First-principles data

single Mo adatom on one layer of pseudomorphic Rh on Cu(111)
functional: DFT (PBEsol)
remark: the same calculation in r2SCAN+rVV10 missed its lab check on metal adatoms; the added element's arrangement is assumed
ΔE_ads from the free atom (negative = exothermic): -5.332 eV